Calculated properties

1. the reaction Al(C2H5)(Cp)* → Al(C2H5)* + (Cp)* on Al/Ir-terminated IrAl(110): harmonic transition-state theory on RPBE//rev-vdW-DF2 (remark: the barrier may be too low, as DFT didn't follow the whole path) lg(k_fwd/s⁻¹) at 200 °C 1.5, lg(k_fwd/s⁻¹) at 300 °C 3.6, lg(k_fwd/s⁻¹) at 400 °C 5.1, base-10 logarithm of the per-site reverse rate constant in s⁻¹ at 300 °C and unit coverages 1.8
2. CH₂NH(ads) → CHNH(ads) + H(ads) on TiN(100) with mixed N/Ti termination: harmonic transition-state theory on rev-vdW-DF2 (remark: this method missed its lab check on barriers) lg(k_fwd/s⁻¹) at 200 °C 0.3, lg(k_fwd/s⁻¹) at 300 °C 2.2, lg(k_fwd/s⁻¹) at 400 °C 3.6, base-10 logarithm of the per-site reverse rate constant in s⁻¹ at 300 °C and unit coverages 8.1, log10 of the reaction probability per gas-surface collision at 300 °C -5.6
3. the reaction MoI2* + H* → MoI* + HI* on Mo(321): harmonic transition-state theory on rev-vdW-DF2 (remark: this method missed its lab check on barriers; no saddle, and the path may rise further) log10 of the forward rate constant in s⁻¹ at 200 °C, per site at unit coverages -13.4, log10 of the forward rate constant in s⁻¹ at 300 °C, per site at unit coverages -8.6, log10 of the forward rate constant in s⁻¹ at 400 °C, per site at unit coverages -5.3
4. MoSi₂(101̄1) surface reaction SiBr₂I* → SiBr₂* + I* (hexagonal crystal structure, Si-terminated slab): harmonic transition-state theory on rev-vdW-DF2 (remark: this method missed its lab check on barriers; the surface itself rearranges) lg(k_fwd/s⁻¹) at 200 °C 11.9, lg(k_fwd/s⁻¹) at 300 °C 12.1, lg(k_fwd/s⁻¹) at 400 °C 12.2, base-10 logarithm of the per-site reverse rate constant in s⁻¹ at 300 °C and unit coverages 4.7
5. reaction RuCp2* + H* → Ru(Cp)* + CpH* on Ru(10-15): harmonic transition-state theory on r2SCAN+rVV10//rev-vdW-DF2 (remark: the same calculation in rev-vdW-DF2 missed its lab check on barriers; only an estimate, as no saddle converged) log10 of the forward rate constant in s⁻¹ at 200 °C, per site at unit coverages -2.7, log10 of the forward rate constant in s⁻¹ at 300 °C, per site at unit coverages 0.1, log10 of the forward rate constant in s⁻¹ at 400 °C, per site at unit coverages 2.2, base-10 logarithm of the per-site reverse rate constant in s⁻¹ at 300 °C and unit coverages -9.2
6. reaction Co(EtCp)2* + O* → Co(cyclo[C(CHCH3)CHCHCHCH])(EtCp)* + OH* on Co(0001): harmonic transition-state theory on optB88-vdW//rev-vdW-DF2 (remark: the same calculation in rev-vdW-DF2 missed its lab check on barriers; no saddle, and the path may rise further) log10 of the forward rate constant in s⁻¹ at 200 °C, per site at unit coverages 3.2, log10 of the forward rate constant in s⁻¹ at 300 °C, per site at unit coverages 4.8, log10 of the forward rate constant in s⁻¹ at 400 °C, per site at unit coverages 6.0, base-10 logarithm of the per-site reverse rate constant in s⁻¹ at 300 °C and unit coverages 2.3
7. bond scission of adsorbed BHBr₂ that gives BBr₂* and H* on tungsten (110): harmonic transition-state theory on optB88-vdW//rev-vdW-DF2 (remark: the same calculation in rev-vdW-DF2 missed its lab check on barriers) lg(k_fwd/s⁻¹) at 200 °C 9.0, lg(k_fwd/s⁻¹) at 300 °C 9.9, lg(k_fwd/s⁻¹) at 400 °C 10.5, base-10 logarithm of the per-site reverse rate constant in s⁻¹ at 300 °C and unit coverages 10.1, log10 of the reaction probability per gas-surface collision at 300 °C 0.0
8. Al(N(CH₃)₂)F₂* → Al(N(CH₃)₂)F* + F* on the Al-terminated RuAl(100) surface: harmonic transition-state theory on RPBE//rev-vdW-DF2 lg(k_fwd/s⁻¹) at 200 °C 0.9, lg(k_fwd/s⁻¹) at 300 °C 3.0, lg(k_fwd/s⁻¹) at 400 °C 4.4, base-10 logarithm of the per-site reverse rate constant in s⁻¹ at 300 °C and unit coverages 8.1, log10 of the reaction probability per gas-surface collision at 300 °C -0.1
9. reaction CN* → C* + N* on Si-terminated C49-TiSi2(021) (axes a < c < b): harmonic transition-state theory on optB88-vdW//rev-vdW-DF2 (remark: the same calculation in rev-vdW-DF2 missed its lab check on barriers) lg(k_fwd/s⁻¹) at 200 °C 6.9, lg(k_fwd/s⁻¹) at 300 °C 8.1, lg(k_fwd/s⁻¹) at 400 °C 8.9, base-10 logarithm of the per-site reverse rate constant in s⁻¹ at 300 °C and unit coverages -5.0
10. Al(CH₃CH(CH₂)CH₃)* + H* → Al* + CH₃CH(CH₃)CH₃* on Al/Co-terminated CoAl(110): harmonic transition-state theory on optB88-vdW//rev-vdW-DF2 (remark: the same calculation in rev-vdW-DF2 missed its lab check on barriers) log10 of the forward rate constant in s⁻¹ at 200 °C, per site at unit coverages -7.5, log10 of the forward rate constant in s⁻¹ at 300 °C, per site at unit coverages -4.0, log10 of the forward rate constant in s⁻¹ at 400 °C, per site at unit coverages -1.5, base-10 logarithm of the per-site reverse rate constant in s⁻¹ at 300 °C and unit coverages 2.7
11. the reaction CH3CHCH2* → CH3CCH2* + H* on Al-terminated γ-TiAl(110): harmonic transition-state theory on r2SCAN+rVV10//rev-vdW-DF2 (remark: the same calculation in rev-vdW-DF2 missed its lab check on barriers; the slab's lower magnetic state isn't used) lg(k_fwd/s⁻¹) at 200 °C 7.7, lg(k_fwd/s⁻¹) at 300 °C 8.2, lg(k_fwd/s⁻¹) at 400 °C 8.5, base-10 logarithm of the per-site reverse rate constant in s⁻¹ at 300 °C and unit coverages 4.6, log10 of the reaction probability per gas-surface collision at 300 °C -4.0
12. the reaction CH3C(N)CHO* → CH3C(CH)N* + O* on Cu(111): harmonic transition-state theory on r2SCAN+rVV10//rev-vdW-DF2 (remark: the same calculation in rev-vdW-DF2 missed its lab check on barriers) lg(k_fwd/s⁻¹) at 200 °C -7.3, lg(k_fwd/s⁻¹) at 300 °C -3.8, lg(k_fwd/s⁻¹) at 400 °C -1.3, base-10 logarithm of the per-site reverse rate constant in s⁻¹ at 300 °C and unit coverages 1.9
13. the reaction CH3CH* → CH3* + CH* on Al/Ni-terminated NiAl(110): harmonic transition-state theory on RPBE//rev-vdW-DF2 lg(k_fwd/s⁻¹) at 200 °C 1.4, lg(k_fwd/s⁻¹) at 300 °C 3.5, lg(k_fwd/s⁻¹) at 400 °C 4.9, base-10 logarithm of the per-site reverse rate constant in s⁻¹ at 300 °C and unit coverages 4.6
14. Al–I bond cleavage in Al(CH₃CH(CH₂)CH₃)I2* yielding Al(CH₃CH(CH₂)CH₃)I* and I* on the Al/Sc termination of Al₃Sc(111): harmonic transition-state theory on RPBE//rev-vdW-DF2 lg(k_fwd/s⁻¹) at 200 °C 11.1, lg(k_fwd/s⁻¹) at 300 °C 11.3, lg(k_fwd/s⁻¹) at 400 °C 11.5, base-10 logarithm of the per-site reverse rate constant in s⁻¹ at 300 °C and unit coverages 9.2, log10 of the reaction probability per gas-surface collision at 300 °C 0.0
15. bond scission of adsorbed CH₂ that gives CH* and H* on rhodium (111): harmonic transition-state theory on optB88-vdW//rev-vdW-DF2 (remark: the same calculation in rev-vdW-DF2 missed its lab check on barriers) lg(k_fwd/s⁻¹) at 200 °C 12.6, lg(k_fwd/s⁻¹) at 300 °C 12.7, lg(k_fwd/s⁻¹) at 400 °C 12.7, base-10 logarithm of the per-site reverse rate constant in s⁻¹ at 300 °C and unit coverages 7.6
16. the reaction AlH(Cp)* → AlH* + (Cp)* on Al/Rh-terminated RhAl(110): harmonic transition-state theory on r2SCAN+rVV10//rev-vdW-DF2 (remark: the same calculation in rev-vdW-DF2 missed its lab check on barriers) lg(k_fwd/s⁻¹) at 200 °C 9.7, lg(k_fwd/s⁻¹) at 300 °C 10.3, lg(k_fwd/s⁻¹) at 400 °C 10.8, base-10 logarithm of the per-site reverse rate constant in s⁻¹ at 300 °C and unit coverages 10.6
17. cyclo[C(CH₂)CHCHCHCH]* → cyclo[C(CH₂)CCHCHCH]* + H* on Si-terminated PtSi(011) (b < a < c): harmonic transition-state theory on optB88-vdW//rev-vdW-DF2 (remark: the same calculation in rev-vdW-DF2 missed its lab check on barriers; only an estimate, as no saddle converged) lg(k_fwd/s⁻¹) at 200 °C -1.6, lg(k_fwd/s⁻¹) at 300 °C 1.0, lg(k_fwd/s⁻¹) at 400 °C 2.9, base-10 logarithm of the per-site reverse rate constant in s⁻¹ at 300 °C and unit coverages 3.3, log10 of the reaction probability per gas-surface collision at 300 °C 0.0
18. the reaction CHOH* → COH* + H* on Al-terminated Al3Ti(110): harmonic transition-state theory on optB88-vdW//rev-vdW-DF2 (remark: the same calculation in rev-vdW-DF2 missed its lab check on barriers) lg(k_fwd/s⁻¹) at 200 °C 8.5, lg(k_fwd/s⁻¹) at 300 °C 9.3, lg(k_fwd/s⁻¹) at 400 °C 9.9, base-10 logarithm of the per-site reverse rate constant in s⁻¹ at 300 °C and unit coverages 9.9
19. SiH₂Cl(ads) → SiH₂(ads) + Cl(ads) on HfSi(210) (Si termination, b < c < a setting): harmonic transition-state theory on rev-vdW-DF2 (remark: this method missed its lab check on barriers) lg(k_fwd/s⁻¹) at 200 °C 12.5, lg(k_fwd/s⁻¹) at 300 °C 12.6, lg(k_fwd/s⁻¹) at 400 °C 12.6, base-10 logarithm of the per-site reverse rate constant in s⁻¹ at 300 °C and unit coverages 8.7
20. bond scission of adsorbed CH₃CO that gives CH₂CO* and H* on iridium (211): harmonic transition-state theory on rev-vdW-DF2 (remark: this method missed its lab check on barriers) lg(k_fwd/s⁻¹) at 200 °C 3.5, lg(k_fwd/s⁻¹) at 300 °C 5.1, lg(k_fwd/s⁻¹) at 400 °C 6.2, base-10 logarithm of the per-site reverse rate constant in s⁻¹ at 300 °C and unit coverages 4.1
21. surface reaction NO(ads) → N(ads) + O(ads) on Co/Si-terminated CoSi₂(110): harmonic transition-state theory on r2SCAN+rVV10//rev-vdW-DF2 (remark: the same calculation in rev-vdW-DF2 missed its lab check on barriers) lg(k_fwd/s⁻¹) at 200 °C 10.0, lg(k_fwd/s⁻¹) at 300 °C 10.3, lg(k_fwd/s⁻¹) at 400 °C 10.6, base-10 logarithm of the per-site reverse rate constant in s⁻¹ at 300 °C and unit coverages -17.2
22. bond scission of adsorbed CH₃N(CH₂)CH₃ that gives CH₃N(CH₂)CH₂* and H* on platinum (111): harmonic transition-state theory on RPBE//rev-vdW-DF2 lg(k_fwd/s⁻¹) at 200 °C 9.7, lg(k_fwd/s⁻¹) at 300 °C 10.6, lg(k_fwd/s⁻¹) at 400 °C 11.2, base-10 logarithm of the per-site reverse rate constant in s⁻¹ at 300 °C and unit coverages 9.9
23. formation of MoN(PF₃)₂* and H* from Mo(NH)(PF₃)₂* on the Mo/N-terminated β-Mo₂N(001) slab: harmonic transition-state theory on rev-vdW-DF2 (remark: this method missed its lab check on barriers) lg(k_fwd/s⁻¹) at 200 °C 3.6, lg(k_fwd/s⁻¹) at 300 °C 5.4, lg(k_fwd/s⁻¹) at 400 °C 6.7, base-10 logarithm of the per-site reverse rate constant in s⁻¹ at 300 °C and unit coverages 5.2
24. CH₃CO(ads) → CH₃C(ads) + O(ads) on NiSi(111) with mixed Ni/Si termination: harmonic transition-state theory on rev-vdW-DF2 (remark: this method missed its lab check on barriers) lg(k_fwd/s⁻¹) at 200 °C 7.1, lg(k_fwd/s⁻¹) at 300 °C 8.1, lg(k_fwd/s⁻¹) at 400 °C 8.9, base-10 logarithm of the per-site reverse rate constant in s⁻¹ at 300 °C and unit coverages 0.9